Computed values

PBEsol predicts that C substituting for N (next to 1 In, 4 Sc and 1 Y) in YScInN3 (Imm2) (under -1% of biaxial strain in the (100) plane, 16.7% C) (remark: doubtful) has a net spin moment of the cell of 0.411 μB and a largest spin moment on one atom of 0.060 μB. PBE predicts that Zn incorporated on the Al sublattice (site 2 of 2) in trigonal Al5GaN6 (P31m) (20% Zn) (remark: doubtful) has a net spin moment of the cell of 0.102 μB and a largest spin moment on one atom of 0.017 μB. LDA+U gives Mn incorporated on the Li sublattice (site 1 of 2) in β-Li3PO4 (Pmn21) (16.7% Mn) a net spin moment of the cell of 4 μB. PBEsol gives Cl incorporated on the Se sublattice in a sheet of MoSSe (14.3% Cl) a net spin moment of the cell of 1 μB and a largest spin moment on one atom of 0.234 μB. rev-vdW-DF2 predicts that Br incorporated on the S sublattice in hexagonal ordered GaSe0.5S0.5 (P-6m2) (12.5% Br) (remark: doubtful: the moment doesn't fit the electron count, so bands are partly filled on this k-mesh) has a net spin moment of the cell of 0.667 μB and a largest spin moment on one atom of 0.047 μB. PBE gives Nb incorporated on the Ti sublattice (site 2 of 2) in orthorhombic ordered Hf0.25Ti0.75O2 (Immm) (16.7% Nb) (remark: doubtful) a net spin moment of the cell of 0.328 μB and a largest spin moment on one atom of 0.110 μB. PBE gives a neutral In vacancy in InGaN2 (Pmc21) (32-atom cell) a net spin moment of the cell of 3 μB and a largest spin moment on one atom of 0.229 μB. PBE gives N incorporated on the O sublattice in orthorhombic Li2PdO2 (Immm) (1 in 18) a net spin moment of the cell of 1 μB and a largest spin moment on one atom of 0.368 μB. r²SCAN+rVV10 predicts that Ta incorporated on the Cr sublattice in hexagonal Rb3Cr2Cl9 (P63/mmc) (1 in 4) has a net spin moment of the cell of 11 μB and a largest spin moment on one atom of 2.956 μB. vdW-DF2 predicts that Si incorporated on the P sublattice (site 5 of 6) in trigonal In2GaP3 (P3m1) (4.17% Si) (remark: doubtful) has a net spin moment of the cell of 0.328 μB and a largest spin moment on one atom of 0.066 μB. HSE06 predicts that a neutral As vacancy (next to 3 Al and 1 In) in trigonal In2AlAs3 (P3m1) (24-atom cell) (remark: doubtful) has a net spin moment of the cell of 0.500 μB and a largest spin moment on one atom of 0.032 μB. PBE+D3(BJ) predicts that neutral Zr on the Se site (site 2 of 3) in trigonal HfZrSSe3 (P3m1) (24-atom cell) (remark: doubtful: the moment doesn't fit the electron count, so bands are partly filled on this k-mesh) has a net spin moment of the cell of 0.746 μB and a largest spin moment on one atom of 0.126 μB.